Holes in the valence band of MgPSeS2 (space group C2/m) was studied in r2SCAN+SOC, where its Seebeck coefficient at 600 K (doping 1e+18 per cm³) equals 695 μV/K, its Seebeck coefficient at 600 K (doping 1e+19 per cm³) equals 497 μV/K, its Seebeck coefficient at 600 K (doping 1e+20 per cm³) equals 301 μV/K and its Seebeck coefficient at 600 K (doping 1e+21 per cm³) equals 121 μV/K.

Electrons in CaCd2Sb2 (space group P-3m1) was studied in r2SCAN+SOC (remark: The undoped crystal's own electrons and holes change the coefficient by 10 μV/K or more up to 10¹⁸ per cm³ at 600 K and up to 10¹⁹ at 900 K, and the second set's often at heavier doping and lower temperature too. Those values hang on the gap, and on giving electrons and holes the same relaxation time. r2SCAN usually makes a gap too narrow. HSE06 gives these bands a gap of 0.56 eV), where its Seebeck coefficient at 600 K (doping 1e+18 per cm³) equals -394 μV/K, its Seebeck coefficient at 600 K (doping 1e+19 per cm³) equals -337 μV/K, its Seebeck coefficient at 600 K (doping 1e+20 per cm³) equals -177 μV/K and its Seebeck coefficient at 600 K (doping 1e+21 per cm³) equals -58 μV/K.

Holes in the valence band of KAu(SO4)2 (space group C2/c) was studied in r2SCAN+SOC (remark: The holes are so heavy that they may hop rather than move in bands, which the calculation assumes), where its Seebeck coefficient at 600 K (doping 1e+18 per cm³) equals 778 μV/K, its Seebeck coefficient at 600 K (doping 1e+19 per cm³) equals 579 μV/K, its Seebeck coefficient at 600 K (doping 1e+20 per cm³) equals 381 μV/K and its Seebeck coefficient at 600 K (doping 1e+21 per cm³) equals 177 μV/K.

Holes in CuAl(SO4)2 (space group C2/m) was studied in r2SCAN+SOC (remark: The holes are so heavy that they may hop rather than move in bands, which the calculation assumes), where its Seebeck coefficient at 600 K (doping 1e+18 per cm³) equals 818 μV/K, its Seebeck coefficient at 600 K (doping 1e+19 per cm³) equals 620 μV/K, its Seebeck coefficient at 600 K (doping 1e+20 per cm³) equals 421 μV/K and its Seebeck coefficient at 600 K (doping 1e+21 per cm³) equals 217 μV/K.

Holes in the valence band of CaLu2O4 (space group Pnma) was studied in r2SCAN+SOC, where its Seebeck coefficient at 600 K (doping 1e+18 per cm³) equals 752 μV/K, its Seebeck coefficient at 600 K (doping 1e+19 per cm³) equals 554 μV/K, its Seebeck coefficient at 600 K (doping 1e+20 per cm³) equals 358 μV/K and its Seebeck coefficient at 600 K (doping 1e+21 per cm³) equals 175 μV/K.

Within r2SCAN+SOC, holes in the valence band of SrHCl (space group P4/nmm) (remark: The holes are so heavy that they may hop rather than move in bands, which the calculation assumes) is found to have a Seebeck coefficient at 600 K (doping 1e+18 per cm³) of 831 μV/K, a Seebeck coefficient at 600 K (doping 1e+19 per cm³) of 633 μV/K, a Seebeck coefficient at 600 K (doping 1e+20 per cm³) of 434 μV/K and a Seebeck coefficient at 600 K (doping 1e+21 per cm³) of 232 μV/K.

Within r2SCAN+SOC, electrons in β-Ga2Se3 (space group Cc) is found to have a Seebeck coefficient at 600 K (doping 1e+18 per cm³) of -385 μV/K, a Seebeck coefficient at 600 K (doping 1e+19 per cm³) of -205 μV/K and a Seebeck coefficient at 600 K (doping 1e+20 per cm³) of -120 μV/K.

Within HSE06 hybrid DFT, holes in the valence band of PrAsO4 (space group I41/a) is found to have a Seebeck coefficient at 600 K (doping 1e+18 per cm³) of 850 μV/K, a Seebeck coefficient at 600 K (doping 1e+19 per cm³) of 651 μV/K, a Seebeck coefficient at 600 K (doping 1e+20 per cm³) of 453 μV/K and a Seebeck coefficient at 600 K (doping 1e+21 per cm³) of 258 μV/K.